Simulation summary

| Crystal | Space group | Case | Functional | Remark | Result |
|---|---|---|---|---|---|
| diamond cubic Si | Fd-3m | Se on Si's site, charge 0 | r2SCAN meta-GGA | such values missed their lab check; one k-point can split like atoms by about 0.3 eV; the frozen core may make Si's shifts 10 to 20% too large | initial-state Si 2p core-level binding energy shift relative to the pristine crystal for an atom 2.5 Å from the defect center 0.66 eV; initial-state Si 2p BE shift vs. the perfect crystal (avg. of 3 atoms, 2.6 Å from defect center) 0.47 eV; initial-state Si 2p BE shift vs. the perfect crystal (avg. of 11 atoms, 3.9 Å from defect center) 0.09 eV |
| beta-Si₃N₄ | - | C_Si-V_N complex, net charge -1, at the N lattice position having 3 Si atoms 1.73 to 1.74 Å away | r2SCAN meta-GGA | such values missed their lab check; the frozen core may make Si's shifts 10 to 20% too large | initial-state Si 2p core-level binding energy shift relative to the pristine crystal for an atom 4.4 Å from the defect center -0.66 eV; initial-state Si 2p core-level binding energy shift relative to the pristine crystal for an atom 5.1 Å from the defect center -0.59 eV |
| 4H-SiC | P63mc | B on Si's site next to F on C's site, 4H polytype, charge 0, on the C site with 4 Si at 1.89 Å and the Si site with 4 C at 1.89 to 1.90 Å | r2SCAN meta-GGA | such values missed their lab check; the frozen core may make Si's shifts 10 to 20% too large | initial-state Si 2p core-level binding energy shift relative to the pristine crystal for an atom 2.6 Å from the defect center 0.60 eV; initial-state Si 2p BE shift vs. the perfect crystal (avg. of 3 atoms, 2.8 Å from defect center) 0.04 eV; initial-state Si 2p core-level binding energy shift relative to the pristine crystal for an atom 3.3 Å from the defect center 0.14 eV; initial-state Si 2p BE shift vs. the perfect crystal (avg. of 2 atoms, 3.5 Å from defect center) -0.04 eV; initial-state Si 2p BE shift vs. the perfect crystal (avg. of 2 atoms, 3.7 Å from defect center) -0.03 eV; initial-state Si 2p core-level binding energy shift relative to the pristine crystal for an atom 5.5 Å from the defect center 0.16 eV |
| alpha-quartz SiO2 | P3221 | As on Si's site next to interstitial H, charge 0 | r2SCAN meta-GGA | such values missed their lab check; the frozen core may make Si's shifts 10 to 20% too large | initial-state Si 2p core-level binding energy shift relative to the pristine crystal for an atom 2.9 Å from the defect center -0.01 eV; silicon 2p initial-state core-level shift (CLS) in binding energy with respect to the pristine crystal, for the one atom with the lower value among 2 inequivalent types 3.2 Å from the center of the defect -0.52 eV; initial-state Si 2p core-level binding energy shift relative to the pristine crystal for an atom 3.2 Å from the defect center (higher value of 2 inequivalent site types at that distance) -0.08 eV; initial-state Si 2p core-level binding energy shift relative to the pristine crystal for an atom 3.3 Å from the defect center -0.02 eV |
| HfSiO₄ | I4₁/amd | point defect P_Si, charge state +1 | r2SCAN meta-GGA | such values missed their lab check; the frozen core may make Si's shifts 10 to 20% too large | initial-state Si 2p core-level binding energy shift relative to the pristine crystal for an atom 3.6 Å from the defect center 0.27 eV |
| Si₂N₂O | Cmc2₁ | N_O-O_N complex, charge state 0 | r2SCAN meta-GGA | such values missed their lab check; the frozen core may make Si's shifts 10 to 20% too large | initial-state Si 2p core-level binding energy shift relative to the pristine crystal for an atom 1.1 Å from the defect center -0.40 eV; initial-state Si 2p core-level binding energy shift relative to the pristine crystal for an atom 2.2 Å from the defect center 0.80 eV; initial-state Si 2p core-level binding energy shift relative to the pristine crystal for an atom 2.7 Å from the defect center -1.07 eV; initial-state Si 2p core-level binding energy shift relative to the pristine crystal for an atom 3.0 Å from the defect center 0.82 eV |